Calculated properties

| Formula | Case | Theory | Remark | Result |
|---|---|---|---|---|
| (110) face of rutile SnO$_2$ without adsorbates | reaction Sn(HCOO)4* + 4 H* (on O) → Sn vacancy holding 4 H + Sn(HCOO)4(g) at a top Sn atom (originally bonded to 5 O), A = 1.29 nm² per surface cell | r²SCAN+rVV10 | not checked against measurements; a state may be metastable; sensitive to the slab's thickness; the last uptake includes an O atom's return to its site | desorption energy (E$_{des}$) of the etch product 3.38 eV |
| amorphous 2:1:1 indium-gallium-zinc oxide | O atom (bonded to 2 In and 2 Zn; 3.34 Å from the defect) at an O vacancy (charge 0; the missing O was bonded to 2 In and 2 Zn; nearest metals Zn at 1.6 Å, In at 1.9 Å, In at 2.2 Å, Zn at 2.4 Å and In at 3.5 Å) | r2SCAN | such values missed their lab check; a learned potential made the glass | C_Q(¹⁷O) 1.49 MHz; asymmetry η$_Q$ of the quadrupole coupling tensor 0.85 |
| clean Al(111) | Si atom (in C2H6Si; bonded to 2 C, and to 2 Al of the surface) of the adsorbed product of the step SiMe3* → SiMe2* + Me* (earlier: SiMe3(NMe2) dissociates at its bond to NMe2), coverage = 0.91/nm2 | RPBE ΔSCF on r²SCAN+rVV10 geometries | not checked against measurements; the product may have lower forms | core-level Si 2p3/2 binding-energy shift (relative to Si bonded to N and 3 C in gaseous SiMe3(NMe2), after adding the adsorbate-free surface's work function) -2.64 eV |
| interstitial nitrogen just below the ruthenium (0001) surface | most favorable subsurface site in the 2.15–4.3 Å depth range for the most weakly adsorbed atom at a coverage of 5.2 N atoms per nm² (3 per supercell), the rest left on the surface | rev-vdW-DF2 | this method missed its lab check on pure metals | energy with respect to surface-adsorbed N 2.18 eV |